First-principles data

zincblende gallium(III) arsenide (F-43m), Fe interstitial defect, neutral, 2 unpaired electrons by r2SCAN meta-GGA => distance between Fe and its 4 nearest Ga neighbours 2.50 Å, longitudinal force constant ΦL(Fe–Ga) for the 4 Ga atoms nearest to Fe 2.7 eV/Å², distance between Fe and its 6 nearest As neighbours 2.86 Å, longitudinal force constant ΦL(Fe–As) for the 6 As atoms nearest to Fe 0.9 eV/Å²